Simulation summary

Within DFT-r2SCAN, CN2Zr3 [P-6m2] is found to have a DOS near EF (about ±0.4 eV) of 0.251 states/eV per atom.

Within DFT-PBEsol, a (010)-oriented N6ScY2Zr3 surface [C2/m] (9.8 Å thin film) is found to have an E_surf of 2.59 J m-2.